DFT results

(0001) surface of β-Si3N4 bearing 6.0 NH2 and 6.0 NH per square nanometer, loss peak (mostly the antisymmetric N-H stretch of weakly hydrogen-bonded NH2 bonded to Si) in the infrared difference spectrum (after less before, reacting groups only, field normal to the surface, 20 cm-1 line width) of the step N-H* + Ru(EtCp)(dmpd) → N-Ru(EtCp)* + Hdmpd (dmpd = 2,4-dimethylpentadienyl), simulation cell of 1.5 nm² by r²SCAN+rVV10 (remark: not checked against measurements; the product may have lower forms) → IR intensity loss per cell (equivalent single line of the same peak height) 7.7 km/mol
hydroxylated (101) face of α-cristobalite SiO2 with 4.9 OH nm⁻² present as single silanols, loss peak (mostly the O-H stretch of weakly hydrogen-bonded OH bonded to Si) in the infrared difference spectrum (after less before, reacting groups only, field normal to the surface, 20 cm-1 line width) of the step La-O-H* + Hf(NMe2)4 → La-O-Hf(NMe2)3* + HNMe2 (earlier: LaCp3 binds at O-H and loses Cp as CpH, then H2O replaces the grafted group's Cp with OH, releasing CpH (twice)), simulation cell of 1.6 nm² by r²SCAN+rVV10 (remark: not checked against measurements; other bonds also changed, which the equation doesn't show; the product may have lower forms) → IR intensity loss per cell (equivalent single line of the same peak height) 14 km/mol
clean Ru(0001), loss peak (mostly the C-H stretch of CH3 bonded to N; the highest in wavenumber of 3 such) in the infrared difference spectrum (after less before, reacting groups only, field normal to the surface, 20 cm-1 line width) of the step NMe2* → NMe* + CH3* (earlier: NMe2 is adsorbed alone), simulation cell of 1.0 nm² by r²SCAN+rVV10 (remark: not checked against measurements; the product may have lower forms) → IR intensity loss per cell (equivalent single line of the same peak height) 40 km/mol